Computed values

BaTiO3-based perovskite alloy with 2 Ca on the Ba sublattice and 2 Hf on the Ti sublattice per 8 formula units, single quasirandom configuration, fully relaxed at zero pressure
functional: r2SCAN+rVV10
remark: not checked against measurements
energy relative to 0.75 perovskite BaTiO3 + 0.25 perovskite CaHfO3: 114.9 meV per formula unit